Crystal  Space group  Method  Result  measured
BaCaAu₂P₂  P3̄m1  r²SCAN  solar absorptance at zero transmittance 61 %; VLT (10 nm film) 31 %; hyperbolic window width 0.00 eV; avg. Im ε_inter for λ from 800 to 2500 nm 9.2  -
Cu₂SO₄  C2/c  r²SCAN  shear modulus 11.4 GPa; Young's modulus E 30.5 GPa; Poisson's coefficient ν 0.34; crystal density 4.08 g/cm^3; bulk modulus of elasticity 26.9 GPa; A^U 1.9  Cu2SO4 (Fddd): density 3.605 g/cm³
KMnPaO₅  C2/c  r2SCAN+U  average volume per atom 16.4 Å3/atom  -
Rb₂U₃HfO₁₂  R3̄m  r2SCAN shifted to the HSE06 gap  direct absorption onset at α = 1 μm⁻¹ 4.22 eV; calculated absorption onset energy minus bandgap 0.49 eV; direct absorption onset at α = 10 μm⁻¹ 4.57 eV; direct optical absorption coefficient α at λ = 589 nm 0.00 per μm; ideal PCE at 0.5 μm absorber thickness (direct transitions only) 0.0 %  -
C₁₂H₁₀Cl₃P  C2/c  r2SCAN+rVV10 shifted to the HSE06 gap  RI (λ = 589 nm, ⊥ ab plane) 1.80; real part of the refractive index for E ∥ b at 589 nm 1.91; n (E ∥ a, λ = 589 nm) 1.98  -
Sc₄Zr₂Ge₃C₃  C2/c  r²SCAN  average volume per atom 16.7 Å3/atom  -
Rb₂Fe₂Cl₇  C2/m  r2SCAN+U+rVV10  maximum spin moment within an atomic sphere 3.71 Bohr magnetons  -
BaNi₅  P6/mmm  r²SCAN  real permittivity ε′ at 633 nm -5.5; imaginary permittivity ε″ at 633 nm 19  -
TlO(OH)  Pmn2₁  r²SCAN  1s-projected electron count per H site in the occupied bands 0.3; hydrogen 1s band centre (filled states only, valence band top at zero) -5.38 eV  -
Zn₃Fe₉(PO₄)₈  P1̄  r2SCAN+U  energy separation between the spin-up and spin-down valence band maxima 0.01 eV; opposite-spin conduction band edge above the CBM 0.02 eV  -
CaTa2Ir2  I4/mmm  r²SCAN  C11 259 GPa; C12 131 GPa; C13 117 GPa; C33 223 GPa; C44 50.5 GPa; C66 72.7 GPa  -
RaMgS₂  Pmmn  r2SCAN+rVV10  E_form -2.00 eV/atom  -